First-principles data

At the r2SCAN level, Sc2FePtC [P4/mmm] (remark: metallic, and in good metals electrons carry most of the heat) shows a bulk-to-shear modulus ratio of 1.93, a longitudinal speed of sound of 5.50 km/s, a shear sound velocity of 3.04 km/s, a Debye velocity of 3.39 km/s, a Debye temperature of 409 K and a theoretical minimum κ$_L$ of 1.1 W/mK.
According to r2SCAN, TiWNi$_6$ [P$\bar{6}$m2, #187] (remark: metallic, and in good metals electrons carry most of the heat) has a bulk-to-shear modulus ratio of 2.26, a longitudinal speed of sound of 6.05 km/s, a shear sound velocity of 3.19 km/s, a Debye velocity of 3.57 km/s, a Debye temperature of 471 K and a theoretical minimum κ$_L$ of 1.4 W/mK.
According to r²SCAN+rVV10, Ba$_3$MoN$_3$ [P6$_3$/m, #176] (remark: metallic, and in good metals electrons carry most of the heat) has a bulk-to-shear modulus ratio of 1.88, a longitudinal speed of sound of 3.80 km/s, a shear sound velocity of 2.12 km/s, a Debye velocity of 2.36 km/s, a Debye temperature of 243 K and a theoretical minimum κ$_L$ of 0.54 W/mK.
At the r2SCAN level, Zn$_4$O$_3$S [I$\bar{4}$2m, #121] shows a bulk-to-shear modulus ratio of 3.18, a longitudinal speed of sound of 5.82 km/s, a shear sound velocity of 2.74 km/s, a Debye velocity of 3.09 km/s, a Debye temperature of 387 K and a theoretical minimum κ$_L$ of 1.1 W/mK.
At the r2SCAN level, LiDyW2O8 [P2/c] shows a bulk-to-shear modulus ratio of 2.57, a longitudinal speed of sound of 4.27 km/s, a shear sound velocity of 2.16 km/s, a Debye velocity of 2.42 km/s, a Debye temperature of 314 K and a theoretical minimum κ$_L$ of 0.91 W/mK.
At the r²SCAN+U level, Ba3Fe2Ge4O14 [C2] shows a bulk-to-shear modulus ratio of 2.55, a longitudinal speed of sound of 5.17 km/s, a shear sound velocity of 2.62 km/s, a Debye velocity of 2.94 km/s, a Debye temperature of 359 K and a theoretical minimum κ$_L$ of 0.97 W/mK.
At the r2SCAN level, PdAgAuIn [I$\bar{4}$m2, #119] (remark: metallic, and in good metals electrons carry most of the heat) shows a bulk-to-shear modulus ratio of 5.42, a longitudinal speed of sound of 3.58 km/s, a shear sound velocity of 1.38 km/s, a Debye velocity of 1.56 km/s, a Debye temperature of 180 K and a theoretical minimum κ$_L$ of 0.53 W/mK.
At the r2SCAN level, AgVOF$_4$ [P2$_1$/c, #14] shows a bulk-to-shear modulus ratio of 2.33, a longitudinal speed of sound of 3.06 km/s, a shear sound velocity of 1.60 km/s, a Debye velocity of 1.79 km/s, a Debye temperature of 226 K and a theoretical minimum κ$_L$ of 0.63 W/mK.